{"compound": "GaSe2", "space_group": "No. 2", "method": "r2SCAN with spin–orbit coupling", "r2SCAN gap with the coupling [eV]": 1.07}